Compound; Space group; Method; Hole mass (harmonic mean over directions) [m_e]
InSe₃Y; R3c, no. 161; DFT (r2SCAN); 0.751